DFT results

Formula, Case, Theory, Remark, C_Q(⁶⁷Zn) [MHz]
amorphous indium gallium zinc oxide with an atomic ratio of In:Ga:Zn = 2:1:1, "Zn atom (bonded to 4 O; 3.91 Å from the defect) at an O vacancy (charge +2; the missing O was bonded to 3 In and 1 Zn; nearest metals In at 2.2 Å, In at 2.6 Å, Zn at 2.7 Å, In at 2.7 Å and In at 3.3 Å)", LAK on r2SCAN geometries, such values missed their lab check; a learned potential made the glass; includes a lasting rearrangement of the glass, 25.2